Calculated properties

Formula & Symmetry & Case & Theory & Result \\
\hline
Sc2PdPt8Bi & No. 139 & dopants far apart & HISS & D(E) averaged from about 0.4 eV below to about 0.4 eV above E_F 0.380 states/eV per atom \\
NbMo2C3 & No. 190 & - & LDA & D(E) averaged from about 0.4 eV below to about 0.4 eV above E_F 0.464 states/eV per atom \\
Ti7AgC8 & No. 69 & near configuration & SCAN+rVV10 & D(E) averaged from about 0.4 eV below to about 0.4 eV above E_F 0.254 states/eV per atom \\
W3VS7Te & No. 156 & - & MS0 & D(E) averaged from about 0.4 eV below to about 0.4 eV above E_F 0.102 states/eV per atom; spin polarization near E_F -49.06 %; max. atomic spin moment m_s 0.896 μ_B \\